Computed values

r2SCAN+U run on Ni4MnO5 in P63/mmc finished: magnetic moment per atom = 0.00 μ_B/atom